DFT results

Within DFT-LDA, the neutral Zn self-interstitial (Zn(i)) in cubic ordered ZnS0.25Se0.75 (space group P-43m) (32 atoms per supercell, pure elements as reference) (remark: doubtful: it includes the strain energy of another functional's geometry) is found to have a formation energy of 3.13 eV.

Within MACE-MPA-0 (machine-learned potential), a neutral Pt vacancy (V(Pt)) (site 3 of 4) in trigonal Pt4Cu2Al9 (space group P3m1) (45 atoms per supercell, pure elements as reference) is found to have a formation energy of 2.92 eV.

Neutral antisite Ba on the U sublattice (Ba(U)) in monoclinic Ba2CaUO6 (space group P21/c) (40 atoms per supercell, pure elements as reference) was studied in DFT (PBEsol), where its formation energy equals 13.38 eV.

A neutral Co vacancy (V(Co)) in orthorhombic Fe3Co2Ni7 (space group Amm2) (24 atoms per supercell, pure elements as reference) was studied in hybrid DFT (HSE06) (remark: doubtful: it includes the strain energy of another functional's geometry), where its formation energy equals 1.76 eV.

Within MACE-MPA-0 (machine-learned potential), a neutral Co vacancy (V(Co)) in tetragonal MgCoNi2N (space group P4/mmm) (30 atoms per supercell, pure elements as reference) is found to have a formation energy of 0.27 eV.

Neutral antisite La on the Pd sublattice (La(Pd)) in orthorhombic La3Pd (space group Cmcm) (24-atom supercell, Pd-rich conditions) was studied in r²SCAN+SOC, where its formation energy equals 2.65 eV.

Within r²SCAN+rVV10, a neutral S vacancy in KNa2PO3S (space group Cm) (32-atom cell, from the pure elements) is found to have a formation energy of 3.50 eV.

Within hybrid DFT (HSE06), neutral antisite Ge on the Sn sublattice (Ge(Sn)) (site 1 of 2) in rhombohedral Ge2Si5C5Sn2 (space group R3m) (42 atoms per supercell, pure elements as reference) (remark: doubtful: it includes the strain energy of another functional's geometry) is found to have a formation energy of -0.81 eV.

Within hybrid DFT (HSE06), a neutral V vacancy in scheelite-type ScVO4 (space group I41/a) (24-atom cell, from the pure elements) (remark: doubtful: it includes the strain energy of another functional's geometry) is found to have a formation energy of 16.34 eV.

A neutral Al vacancy in Sr2FeAlO6 (space group P4/mmm) (40-atom cell, from the pure elements) was studied in DFT (PBEsol), where its formation energy equals 11.89 eV.

Within DFT (r2SCAN), the neutral K self-interstitial (K(i)) in monoclinic K2CdSnS4 (space group C2) (32 atoms per supercell, pure elements as reference) is found to have a formation energy of 0.07 eV.

Within PET-OMAD-S (machine-learned potential), a neutral Te vacancy (V(Te)) (site 5 of 5) in triclinic Cd2Zn4SeTe5 (space group P1) (24 atoms per supercell, pure elements as reference) is found to have a formation energy of 2.51 eV.

Within PET-OMAD-S (machine-learned potential), a neutral P vacancy (V(P)) in monoclinic Ba2ScP2 (space group C2/c) (30 atoms per supercell, pure elements as reference) is found to have a formation energy of 3.47 eV.

A neutral Sn vacancy in K2CdSn (space group Cmcm) (32-atom cell, from the pure elements) was studied in DFT-LDA (remark: doubtful), where its formation energy equals 1.38 eV.

Within r²SCAN+D3(BJ), a neutral Cu-on-Pd antisite in Sc4PdCu2Ga (space group R-3m) (32-atom cell, from the pure elements) is found to have a formation energy of 1.37 eV.

A neutral Au vacancy (V(Au)) (7-fold site) in hexagonal Au7Al3 (space group P63mc) (40-atom supercell, Al-rich conditions) was studied in DFT (r2SCAN), where its formation energy equals 0.41 eV.

Within rMS-RPBEl, a neutral Si vacancy (V(Si)) (site 5 of 5) in monoclinic ordered Sn0.375Si0.625 (space group Pm) (32-atom supercell, Sn-rich conditions) (remark: doubtful: it includes the strain energy of another functional's geometry) is found to have a formation energy of 2.74 eV.

Within hybrid DFT (HSE06), a neutral Zn vacancy (V(Zn)) (site 2 of 4) in trigonal ordered Sr0.25Ca0.75Zn2 (space group P3m1) (36 atoms per supercell, pure elements as reference) (remark: doubtful: it includes the strain energy of another functional's geometry) is found to have a formation energy of 1.47 eV.

A neutral N vacancy (site 3 of 8) in In3GaN4 (space group Cm) (32-atom cell, from the pure elements) was studied in hybrid DFT (HSE06) (remark: doubtful: it includes the strain energy of another functional's geometry), where its formation energy equals 1.96 eV.

Within DFT (PBEsol), a neutral O interstitial in AgHg2InS4 (space group I-42m) (32-atom cell, from the pure elements) is found to have a formation energy of -0.30 eV.

Within AM05, a neutral Ga vacancy (V(Ga)) (site 4 of 6) in monoclinic Ga6N5Sb (space group Pm) (24 atoms per supercell, pure elements as reference) (remark: doubtful: it includes the strain energy of another functional's geometry) is found to have a formation energy of 3.79 eV.

A neutral Cd vacancy (V(Cd)) in tetragonal Ag2CdGeS4 (space group I-42m) (32 atoms per supercell, pure elements as reference) was studied in DFT (r2SCAN), where its formation energy equals 3.03 eV.

A neutral Zr vacancy (V(Zr)) in orthorhombic ordered ZrBr2.5Cl0.5 (space group Amm2) (32 atoms per supercell, pure elements as reference) was studied in rVV10, where its formation energy equals 1.22 eV.

A neutral C vacancy (V(C)) (4-fold site) in trigonal SnSi5C2Ge4 (space group P3m1) (36 atoms per supercell, pure elements as reference) was studied in DFT (r2SCAN), where its formation energy equals 0.09 eV.